Computed values

1. bare monoclinic HfO2(-111), surface Hf atom (bonded to 5 O, and to F of the adsorbate; 1.0 Å below the adsorbate-free surface's top heavy atom) beside the adsorbed product of the step MoF6 → MoF5* + F*, coverage 0.76 per nm²: r²SCAN+rVV10 (remark: the product may have lower forms) minimum bond distance r_min(Hf–O) 2.02 Å, longest Hf–O bond length 2.16 Å, hafnium–fluorine bond distance to the adsorbate 2.13 Å